Formula	Symmetry	Method	Result
Pd₂In₂Sn	P3̄m1, #164	PBEsol	N(E) within ~0.2 eV of E_F 0.255 states/eV per atom; modulus of rigidity (Hill average) 38.09 GPa; VRH Young's modulus 102.0 GPa; C11 148.5 GPa; C12 84.80 GPa; C13 74.60 GPa
PdNi	Pm3̄m, #221	LDA	N(E) within ~0.2 eV of E_F 1.642 states/eV per atom; average Fermi velocity 3.087 10⁵ m/s; highest spin magnetic moment among all atomic sites 0.000 Bohr magnetons